The adsorbed product of the step O-WF5* + Si2H6 → O-WHF4* + SiH2(SiH3)F (earlier: WF6 binds at O-H and loses F as HF) on α-cristobalite SiO2 (101) with silanol number α_OH = 4.9 nm⁻² (single silanols) (at a coverage of 0.61/nm²) was studied in r²SCAN on r²SCAN+rVV10 geometries (remark: the product may have lower forms), where its change in vacuum level on adsorption (after minus before) equals 0.36 eV.
Within r²SCAN on r²SCAN+rVV10 geometries, intact adsorbed AlMe2Cl on clean amorphous InGaZnO4 surface (at a coverage of 0.86/nm²) (remark: one small patch, and a learned potential made the glass; at best metastable, as a reacted form is lower) is found to have a change in vacuum level on adsorption (after minus before) of -0.15 eV.
The adsorbed product of the step Si-H* + Zr(NMe2)4 → Si-Zr(NMe2)3* + HNMe2 on (2×1)-reconstructed Si(100) surface with each dimer atom capped by one H (at a coverage of 0.85/nm²) was studied in r²SCAN on r²SCAN+rVV10 geometries (remark: the product may have lower forms), where its change in vacuum level on adsorption (after minus before) equals -0.98 eV.
The adsorbed product of the step Hf(NMe2)4 → Hf(NMe2)3* + NMe2* on bare (-111) surface of monoclinic HfO2 (at a coverage of 0.76/nm²) was studied in r²SCAN on r²SCAN+rVV10 geometries (remark: the product may have lower forms), where its change in vacuum level on adsorption (after minus before) equals -0.75 eV.
The adsorbed product of the step O-H* + (O)2Hf(NEtMe)2* → (O)3Hf(NEtMe)* + HNEtMe (earlier: Hf(NEtMe)4 binds at O-H and loses NEtMe as HNEtMe, then the grafted group loses NEtMe as HNEtMe to another O-H) on hydroxylated α-Al2O3(0001) slab carrying 15.3 bridging OH groups per square nanometer of surface (at a coverage of 0.73/nm²) was studied in r²SCAN on r²SCAN+rVV10 geometries (remark: the product may have lower forms), where its change in vacuum level on adsorption (after minus before) equals 0.35 eV.
Intact adsorbed ZrCp(NMe2)3 on amorphous Si3N4 slab terminated by NH2 (4.3 nm⁻²) and NH (4.3 nm⁻²) (at a coverage of 0.86/nm²) was studied in r²SCAN on r²SCAN+rVV10 geometries (remark: one small patch, and a learned potential made the glass; the surface is metastable, as it has a lower form; partly dissociated, with a bond stretched by over 18%; a bond of the surface opens), where its change in vacuum level on adsorption (after minus before) equals -0.46 eV.
Intact adsorbed acetylacetone (enol) on clean AlN(10-10) surface (at a coverage of 1.08/nm²) was studied in r²SCAN on r²SCAN+rVV10 geometries (remark: at best metastable, as a reacted form is lower), where its change in vacuum level on adsorption (after minus before) equals -0.65 eV.
Within r²SCAN on r²SCAN+rVV10 geometries, reacted O2 (split into 2 × OH (with H from the slab, on Si)) on 4H-SiC(0001), with one H on each top Si atom (coverage 1.02 per nm²) (remark: other products may be lower) is found to have a change in vacuum level on adsorption (after minus before) of -0.15 eV.
Reacted acetic acid (split into C2H3O2 (on Zr) and H (on O)) on hydroxylated monoclinic ZrO2(-111) surface (4.5 bridging OH/nm²) (at a coverage of 0.75/nm²) was studied in r²SCAN on r²SCAN+rVV10 geometries (remark: other products may be lower), where its change in vacuum level on adsorption (after minus before) equals 0.00 eV.